r2SCAN with HSE06 band edges gives VRh on GaAs(110) (remark: this method failed its lab check) an E_c − E_F at the interface of 0.60 eV and an E_F − E_v at the interface of 0.63 eV. r2SCAN+rVV10 with HSE06 band edges predicts that Pnma Ir2Si(100) deposited on P63/m Si3N4(10-10) (remark: this method failed a lab check: a barrier's change between two metals on one substrate) has an E_c − E_F at the interface of 4.05 eV and an E_F − E_v at the interface of 1.74 eV. Experiment gives ZrN on GaAs a Schottky barrier for electrons of 0.92 eV (n-type, after 900 C 10 s anneal, I-V). r2SCAN with HSE06 band edges predicts that a ZrN/GaAs(001) Schottky junction (remark: this method failed a lab check: a barrier's change between two contacts on one III–V crystal; this method failed a lab check: a barrier's change between two nitrides or other such compounds on Si or Ge) has an E_c − E_F at the interface of 0.54 eV and an E_F − E_v at the interface of 0.69 eV. hybrid DFT (HSE06) predicts that Bi in place of Si at the interface of MoSi2(110) on Si(111) (1.95×10¹⁴ per cm²) (remark: a lone dopant may differ; an idealized interface; the same calculation in r2SCAN failed its lab check) has an n-type Schottky barrier Φ_Bn of 0.28 eV and a hole barrier height of 0.87 eV. r2SCAN+rVV10 with HSE06 band edges gives P6/mmm LaZn5(0001) deposited on R-3c RhF3(01-12) (remark: this method failed a lab check: a barrier's change between two metals on one substrate) an E_c − E_F at the interface of 1.32 eV and an E_F − E_v at the interface of 1.88 eV. r2SCAN with hybrid band edges gives amorphous Al2Hf2O7 on GaN (remark: a learned potential made the glass; this method failed a lab check: barrier for electrons) a CBO (insulator relative to the semiconductor) of 2.356 eV. r2SCAN+rVV10 with HSE06 band edges gives Pm-3m LaZn(111) deposited on P-3m1 HfS2(0001) (remark: this method failed a lab check: a barrier's change between two metals on one substrate) an E_c − E_F at the interface of 0.26 eV and an E_F − E_v at the interface of 1.59 eV. r2SCAN+rVV10 with HSE06 band edges predicts that a WSi2(110) contact to 1L-PtS2 (remark: the sheet didn't stay whole; this method failed a lab check: a barrier's change between two contacts, against spectra) has an E_c − E_F at the interface of 1.453 eV and an E_F − E_v at the interface of 1.197 eV. r2SCAN+rVV10 with HSE06 band edges gives Pm-3m LaMg(100) deposited on P42/mnm MgF2(110) (remark: this method failed a lab check: a barrier's change between two metals on one substrate) an E_c − E_F at the interface of 1.76 eV and an E_F − E_v at the interface of 7.87 eV. DFT (r2SCAN) gives NiSi2(001)/Si(001) interface with Sb substituted for Si (1.69×10¹⁴/cm²) (remark: the Fermi level reaches a band edge; an idealized interface; this method failed its lab check) an n-type Schottky barrier Φ_Bn of -0.04 eV and a hole barrier height of 0.82 eV. r2SCAN with HSE06 band edges gives a CoAl/GaN(0001) Schottky junction (remark: this method failed its lab check) an E_c − E_F at the interface of -0.35 eV and an E_F − E_v at the interface of 3.50 eV. r2SCAN+rVV10 with HSE06 band edges gives I4/mcm Nb5Ge3(211) deposited on Fm-3m CaF2(111) (remark: this method failed a lab check: a barrier's change between two metals on one substrate) an E_c − E_F at the interface of 3.07 eV and an E_F − E_v at the interface of 6.42 eV. r2SCAN with HSE06 band edges predicts that a VSi2/diamond(001) Schottky junction (remark: this method failed its lab check) has an E_c − E_F at the interface of 3.78 eV and an E_F − E_v at the interface of 1.52 eV. r2SCAN+rVV10 with HSE06 band edges predicts that P-6m2 ZrTe(10-11) deposited on P42/nmc HfO2(100) (remark: this method failed a lab check: a barrier's change between two metals on one substrate) has an E_c − E_F at the interface of 1.42 eV and an E_F − E_v at the interface of 4.89 eV. r2SCAN with HSE06 band edges predicts that Pb on AlAs(001) (remark: this method failed a lab check: a barrier's change between two contacts on one III–V crystal; this method failed a lab check: a barrier's change between two nitrides or other such compounds on Si or Ge) has an E_c − E_F at the interface of 1.31 eV and an E_F − E_v at the interface of 0.68 eV. DFT (r2SCAN) gives substitutional Si on the Ga site at the Pt(001)/GaAs(001) interface (1.56×10¹⁴/cm²) (remark: a lone dopant may differ; an idealized interface; this method failed its lab check on Si and Ge) an n-type Schottky barrier Φ_Bn of 0.53 eV and a hole barrier height of 0.43 eV.